Computed values

When Sc4Co3Pt (#166) is calculated with r²SCAN, the 400–700 nm absorption cross section per volume of a sphere in water in the small-particle limit is 13 μm²/μm³ and the 700–1350 nm absorption cross section per volume of a sphere in water in the small-particle limit is 6.3 μm²/μm³.
We ran r²SCAN on Sc6MgSn (#123) and found that its real permittivity ε′ at 633 nm is -3.4 and its imaginary part of the dielectric constant at a wavelength of 633 nm is 13.
We ran r²SCAN+rVV10 on Ga4SnSb2Se (#121) and found that its conduction-band effective mass parallel to the ab plane is 0.057 m0 and its electron effective mass along [001] is 0.047 m0.
When MgAl2 (#141) is calculated with r²SCAN, the volume is 17.8 Å3/atom.